Calculated properties

Crystal	Space group	System	Theory	Remark	Result
CaNb2Ru3	P4/mmm, no. 123	Mn replacing Ru (Mn_Ru) (14-fold site), 1 in 12	r2SCAN	-	lattice parameter along the a axis 3.179 Å; c-axis length 10.14 Å; average of the 14 shortest interatomic distances from the doping site 2.907 Å; ΔV_atom/V_atom -0.830 %
HfCoAl2	P4/mmm, no. 123	Zr replacing Hf (Zr_Hf), 1 in 8	r2SCAN	doubtful	spin polarization near EF -14.70 %; total spin moment ms of the cell 6.664 μB
Zr3Si5C8	P3m1, no. 156	As replacing C (As_C) (site 5 of 8), 1 in 24	r2SCAN	-	total spin moment ms of the cell 1 μB; largest on-site spin moment 0.146 μB
MgHf4InC2	P-6m2, no. 187	Hg replacing In (Hg_In), 1 in 4	PBEsol	-	ΔE_sub 0.33 eV